Simulation summary

At the DFT (PBEsol) level, Cs4HgP2 in R-3m, #166 (remark: doubtful) shows a mean electronic relative permittivity of 5.532 and a long-wavelength refractive index (mean over directions) of 2.352.
At the DFT (PBE) level, rocksalt BaS in Fm-3m, #225 shows a mean electronic relative permittivity of 4.808, a long-wavelength refractive index (mean over directions) of 2.193 and a birefringence (extraordinary less ordinary index) of 0.000. Measurements on it find an electronic permittivity of 4.64 (rock-salt) and a refractive index of 2.155 (at 589 nm, 298 K).
According to DFT (PBE), SnO2 in P42/nmc has a mean electronic relative permittivity of 5.229 and a long-wavelength refractive index (mean over directions) of 2.287. As measured, SnO2 (P42/mnm) has an electronic permittivity of 4.1 (approximate value). As measured, SnO2 (tetragonal, P42/mnm) has a refractive index of 1.997 (293 K).
According to DFT (PBEsol), ordered AlP0.25As0.75 in Pmm2, #25 ((001)-plane biaxial strain: +1%) (remark: doubtful) has a mean electronic relative permittivity of 9.318 and a long-wavelength refractive index (mean over directions) of 3.053.
At the r2SCAN meta-GGA level, α-CaH2 shows a mean electronic relative permittivity of 4.094 and a long-wavelength refractive index (mean over directions) of 2.023.
According to DFT (PBE), NaCl-type RbBr has a mean electronic relative permittivity of 2.458, a long-wavelength refractive index (mean over directions) of 1.568 and a birefringence (extraordinary less ordinary index) of 0.000. Measurements on it find an electronic permittivity of 2.33 and a refractive index of 1.56 (at 488 nm).
According to DFT (PBEsol), rocksalt CsCl in Fm-3m, #225 (uniaxial strain ∥ [111]: +0.5%) has a mean electronic relative permittivity of 2.498, a long-wavelength refractive index (mean over directions) of 1.581 and a birefringence (extraordinary less ordinary index) of 0.000. In experiments on unstrained CsCl (Pm-3m), the electronic permittivity is 2.6 (square of refractive index). In experiments on unstrained CsCl (rock-salt, Fm-3m), the refractive index is 1.534 (at 589 nm, high-temperature phase).
At the DFT (PBEsol) level, InAlN2 in P3m1 (at 10 GPa) (remark: doubtful) shows a mean electronic relative permittivity of 6.081 and a long-wavelength refractive index (mean over directions) of 2.466.